First-principles data

Calculations on YHfN2 (R-3m) with DFT-PBEsol yield a N(E) within ~0.2 eV of E$_F$ of 0.216 states/eV per atom, a Fermi-surface average of v$_F$ of 8.988 10⁵ m/s, an arithmetic mean of the Voigt and Reuss shear moduli of 164.6 GPa, an aggregate Young's modulus Y (VRH) of 397.2 GPa, an elastic stiffness c11 of 435.3 GPa and an elastic stiffness c12 of 107.8 GPa. Calculations on Mo4Cr3 (I4/mmm) with DFT (r2SCAN) yield a N(E) within ~0.2 eV of E$_F$ of 0.622 states/eV per atom. Calculations on La2 O1 Sn1 (P4/nmm) with r2SCAN+D3(BJ) yield a N(E) within ~0.2 eV of E$_F$ of 0.229 states/eV per atom. Calculations on a (100)-oriented surface of B2 C1 Ni2 Y1 (I4/mmm) (5.3 Å film) with r2SCAN+rVV10 yield a N(E) within ~0.2 eV of E$_F$ of 0.497 states/eV per atom.